Computed values

According to r2SCAN+rVV10, the LuPd₃(110) surface in Pm3̄m, cubic has an E_surf of 2.07 J m-2.